First-principles data

At the r2SCAN+rVV10 level, a S3 Sc2(010) slab (space group C2/m, #12) (16.4-Å-thick slab) shows an ionization potential (IP) of 5.70 eV. According to GGA-PBEsol, a Ge1 Te4 Zr1(110) slab (space group Cmc2_1, #36) (11.5-Å-thick slab) has a surface energy γ of 0.64 J/m^2. According to PBE+D3(BJ), a free-standing 2D crystal of Ga1 In1 S1 Se1 (space group R3m, #160) (number of layers: 3) has a calculated lowest direct band-gap energy E_dir of 0.985 eV. At the GGA-PBEsol level, Sr at the Ca position (Sr_Ca) in cubic perovskite CaNiH3 (substitution level 1/8) shows an a of 3.501 Å, an average nearest-neighbor distance at the 12-coordinate dopant site of 2.518 Å and an atomic volume change ΔΩ/Ω0 of 1.697 %. According to GGA-PBE, the (001) surface of B20 CoSi (space group P213) (4.4 Å film) has an E_vac − EF of 4.63 eV. When CoSi (P213) is measured, the work function is 4.87 eV (polycrystal). According to GGA-PBEsol, the (110) surface of PtNiSi2 (space group P4mm) (6.9 Å film) has a surface energy γ of 0.99 J/m^2. According to GGA-PBE, an ordered Mg0.25Zn0.75O(010) slab (space group Cm, #8) (8.2-Å-thick slab) has a CBM depth below vacuum of 4.21 eV. At the PET-MAD-S 1.6 (machine-learned potential) level, L1₂-ordered AgPd3 shows a Hill shear modulus of 43.28 GPa, a Young's modulus E in the Hill approximation of 118.3 GPa, an enthalpy of mixing ΔH_mix with respect to pure Fm-3m silver and Fm-3m palladium of -10.37 meV/atom, a Poisson's ratio (Hill) of 0.366, a polycrystalline longitudinal sound velocity of 4.239 km/s and a transverse acoustic velocity vT in polycrystalline form of 1.946 km/s. According to GGA-PBEsol, O4 Ti1 V1 (space group Cmmm, #65) has a volume per atom of 10.0 Å3/atom. At the PET-OMAD-S (machine-learned potential) level, a Nb1 Pt2(001) slab (space group Immm, #71) (8.5-Å-thick slab) shows a surface energy γ of 2.17 J/m^2. According to PBE+D3(BJ), 1T-TiS2 (space group P-3m1) (under +1.5% of biaxial strain in the (0001) plane) has an a of 3.407 Å and a c of 5.479 Å. When unstrained TiS2 (CdI2 type, P-3m1) is measured, a = 3.41 Å. According to PET-OMat-S (machine-learned potential), PdNiBiSb (space group P3m1) has an incompressibility of 90 GPa.